First-principles data

Crystal, Case, Method, Remark, Result
bare Ru(0001) surface, "surface Ru atom (bonded to 9 Ru, and to N of the adsorbate; 0.1 Å above the adsorbate-free surface's top heavy atom; one of 2 alike) beside the adsorbed product of the step Hf(NMe2)4 → Hf(NMe2)3* + NMe2*, adsorbed at an areal density of 0.99/nm²", r2SCAN on r2SCAN+rVV10 geometries, the product may have lower forms, "Bader charge of Ru (ground state) 0.11 e; Bader charge of Ru (with the core hole, counting its charge) -0.17 e; range of the initial-state Ru 3d5/2 shifts over the like atoms (highest less lowest) 0.06 eV"
clean RuAl(110), "surface Ru atom (bonded to H, 6 Al and 4 Ru, and to C of the adsorbate; level with the adsorbate-free surface's top heavy atom; one of 4 alike) beside intact adsorbed Ta(NMe2)5, adsorbed at an areal density of 1.00/nm²", r2SCAN on r2SCAN+rVV10 geometries, "at best metastable, as a reacted form is lower", "Bader charge of Ru (ground state) -1.71 e; Bader charge of Ru (with the core hole, counting its charge) -1.54 e"